zinc-blende BeTe (+1.5% shear strain between [110] and [001]) was studied in r²SCAN, where its avg. NN distance rNN equals 2.443 angstrom, its minimum first-shell coordination distance d_min of Te equals 2.443 angstrom and its maximum distance from Te to its first-shell neighbors equals 2.462 angstrom.

Within HSE06, TaFeO4 [I-4m2] (-3.6% biaxial strain in the (001) plane, other dimensions held) is found to have an avg. NN distance rNN of 1.913 angstrom, a minimum first-shell coordination distance d_min of Ta of 1.902 angstrom and a maximum distance from Ta to its first-shell neighbors of 1.987 angstrom.

Within r²SCAN, c-BN (+2.25% shear strain between [110] and [001]) is found to have an avg. NN distance rNN of 1.549 angstrom, a minimum first-shell coordination distance d_min of N of 1.549 angstrom and a maximum distance from N to its first-shell neighbors of 1.581 angstrom.

Within r²SCAN, Ni2V [Cmcm] (on the lattice of NbNi2) is found to have an avg. NN distance rNN of 2.467 angstrom and a V-site bond length averaged over the 10 nearest neighbours of 2.589 angstrom.

FePtCu2 [P4mm] (on the lattice of FeNiCu2) was studied in r²SCAN, where its avg. NN distance rNN equals 2.463 angstrom and its Pt-site bond length averaged over the 12 nearest neighbours equals 2.571 angstrom.

Hg5SSe4 [I-4] (on the lattice of Cd5SSe4) was studied in r²SCAN, where its avg. NN distance rNN equals 2.599 angstrom and its Hg-site bond length averaged over the 4 nearest neighbours equals 2.634 angstrom.

NbSiP [P4/nmm] (+1.5% shear strain between [001] and [110]) was studied in r²SCAN, where its avg. NN distance rNN equals 2.550 angstrom, its minimum first-shell coordination distance d_min of P equals 2.615 angstrom and its maximum distance from P to its first-shell neighbors equals 3.042 angstrom.

Within r²SCAN, W5Ta [Cmmm] (-3.6% uniaxial strain along [001], other dimensions held) is found to have an avg. NN distance rNN of 2.685 angstrom, a minimum first-shell coordination distance d_min of Ta of 2.702 angstrom and a maximum distance from Ta to its first-shell neighbors of 2.770 angstrom.

Within r²SCAN, HfSnO4 [C2/c] (+1.5% biaxial strain in the (100) plane, other dimensions held) is found to have an avg. NN distance rNN of 2.041 angstrom, a minimum first-shell coordination distance d_min of O of 2.012 angstrom and a maximum distance from O to its first-shell neighbors of 2.231 angstrom.

Within PBEsol, TaScO2 [R3m] (on the lattice of ScTaN2) is found to have an avg. NN distance rNN of 2.181 angstrom and an O-site bond length averaged over the 6 nearest neighbours of 2.209 angstrom.

Within r²SCAN, Hg2Cd2SeS2Te [Pm] (+2% uniaxial strain along [010], other dimensions held) is found to have an avg. NN distance rNN of 2.627 angstrom, a minimum first-shell coordination distance d_min of Te of 2.803 angstrom and a maximum distance from Te to its first-shell neighbors of 2.856 angstrom.

RhZrLu2 [P4/mmm] (on the lattice of Hf2ZrRh) was studied in r²SCAN, where its avg. NN distance rNN equals 2.884 angstrom and its Lu-site bond length averaged over the 13 nearest neighbours equals 3.076 angstrom.

Within r²SCAN, BaS [R3m] (on the lattice of SrS) is found to have an avg. NN distance rNN of 3.026 angstrom and a Ba-site bond length averaged over the 6 nearest neighbours of 3.033 angstrom.

Ba2SiAl [R3m] (on the lattice of Ba2GaAl) was studied in PBEsol, where its avg. NN distance rNN equals 3.003 angstrom and its Si-site bond length averaged over the 3 nearest neighbours equals 2.564 angstrom.

Within r²SCAN, ZnAuLu2 [Pm] (on the lattice of Y2AuZn) is found to have an avg. NN distance rNN of 2.936 angstrom and a Lu-site bond length averaged over the 7 nearest neighbours of 3.048 angstrom.

AlTi2N [P6_3/mmc] (+1% biaxial strain in the (0001) plane, other dimensions held) was studied in r²SCAN, where its avg. NN distance rNN equals 2.275 angstrom, its minimum first-shell coordination distance d_min of Al equals 2.837 angstrom and its maximum distance from Al to its first-shell neighbors equals 3.007 angstrom.

Nb8TiHf [Cmmm] (+4.5% biaxial strain in the (010) plane, other dimensions held) was studied in PBEsol, where its avg. NN distance rNN equals 2.836 angstrom, its minimum first-shell coordination distance d_min of Nb equals 2.781 angstrom and its maximum distance from Nb to its first-shell neighbors equals 3.467 angstrom.

GaPtLi [P6_3/mmc] (on the lattice of ZrPtGa) was studied in r²SCAN, where its avg. NN distance rNN equals 2.705 angstrom and its Li-site bond length averaged over the 14 nearest neighbours equals 2.980 angstrom.

Cu2PtMn [I4/mmm] (+4.5% uniaxial strain along [110], other dimensions held) was studied in r²SCAN, where its avg. NN distance rNN equals 2.644 angstrom, its minimum first-shell coordination distance d_min of Cu equals 2.644 angstrom and its maximum distance from Cu to its first-shell neighbors equals 2.763 angstrom.

ZrZnF6 [R-3] (+1.6% uniaxial strain along [0001], other dimensions held) was studied in PBEsol, where its avg. NN distance rNN equals 2.013 angstrom, its minimum first-shell coordination distance d_min of Zr equals 2.011 angstrom and its maximum distance from Zr to its first-shell neighbors equals 2.011 angstrom.

Within r²SCAN, NbTaAs4 [Cm] (+3% uniaxial strain along [001], other dimensions held) is found to have an avg. NN distance rNN of 2.621 angstrom, a minimum first-shell coordination distance d_min of Ta of 2.681 angstrom and a maximum distance from Ta to its first-shell neighbors of 3.419 angstrom.

Al3MgBa [I-4m2] (+2% uniaxial strain along [100], other dimensions held) was studied in r²SCAN, where its avg. NN distance rNN equals 2.918 angstrom, its minimum first-shell coordination distance d_min of Ba equals 3.562 angstrom and its maximum distance from Ba to its first-shell neighbors equals 3.783 angstrom.

HgMgTe2 [P3m1] (on the lattice of CdHgTe2) was studied in r²SCAN, where its avg. NN distance rNN equals 2.836 angstrom and its Mg-site bond length averaged over the 4 nearest neighbours equals 2.825 angstrom.

CoY6O12 [R-3] (on the lattice of Sc6CoO12) was studied in r²SCAN, where its avg. NN distance rNN equals 1.973 angstrom and its Y-site bond length averaged over the 7 nearest neighbours equals 2.188 angstrom.